Calculated properties

At the r²SCAN level, N solute at the Σ5 (310)[001] STGB in bcc W (interstitial segregant, 3.15 atoms/nm² of boundary) (remark: the solute changed the boundary's structure) shows a closest N-W approach of 1.99 Å, a net Bader charge of the N solute atom of -1.55 e and an increase in normal expansion over the pure, solute-free grain boundary of 0.18 Å.